According to DFT (LDA), AlInO₃ in R3̄c has a hole mass (harmonic mean over directions) of 1.819 m_e. According to PET-MAD-S 1.6 (machine-learned potential), a two-dimensional crystal of MoTe₄W has a formation energy of -0.19 eV per atom. According to DFT-r2SCAN, AuSbSn₈ in C222 (-1.6% equibiaxial strain in (001)) has an energy relative to the unstrained cell of 2.052 meV/atom and a mean in-plane stress, positive in tension of -0.763 GPa. According to DFT-PBEsol, La₂LuO₆Sc in P6̄m2 has a static dielectric constant of 19.6.